Simulation summary

* ZnGa2O4(110) [Fd-3m]/GaSb(110) [F-43m] heterojunction: r²SCAN+rVV10 with HSE06 band edges VBM of ZnGa2O4 relative to GaSb -3.79 eV, CBM of ZnGa2O4 relative to GaSb 0.01 eV
* BeTe(100) [F-43m]/CuBr(100) [F-43m] heterojunction, lattice match 2: r²SCAN+rVV10 (remark: not checked against measurements) VBM of BeTe relative to CuBr -0.51 eV, CBM of BeTe relative to CuBr 0.65 eV